Computed values

Calculations on the etch step (*Si)2(*SiH)SiF + HF(g) + H2O(g) → (*Si)(*SiH)SiF2 + *SiH + H2O(g) (HF breaking the Si-Si back bond, with H2O as the proton's relay; biaxially strained by +2%) on silicon (100) surface in the 2×1 reconstruction with one hydrogen atom at each end of every dimer (periodic slab with a lateral area of 1.23 nm²) with r2SCAN+rVV10 (remark: this method missed its lab check on barriers; a higher saddle may lie on the way; the saddle covers only part of the step) yield an E_a (from the adsorbed state) of 1.17 eV, a TS energy relative to isolated reactants of 0.22 eV and a transition-state energy relative to the adsorbed products of 1.57 eV.
Calculations on an isolated Cu adatom on Cu(111) with 0.25 ML S with DFT-PBEsol (remark: not checked against measurements; the added element's arrangement is assumed) yield a hopping diffusion barrier E_hop along the lowest-barrier direction of 0.525 eV.
With r2SCAN+rVV10, we obtain for a Pca2_1 HfO₂ (010) slab in vacuum (12 cation layers) (polar along c, both faces bare) (remark: not checked against measurements; the k-mesh can miss a band edge) an energy from the valence band maximum to the vacuum level (average of both surfaces) of 7.44 eV, an E_vac − E_CBM averaged over both faces of 3.11 eV and a computed energy band gap (counting any surface states) of 4.33 eV.
With r2SCAN-D4//ωB97X-D3(BJ), we obtain for the Br⁻ + MoCl⁺ ion-pair channel of gas-phase MoClBr under electron impact (remark: not checked against measurements) a thermochemical threshold at 0 K of 8.37 eV.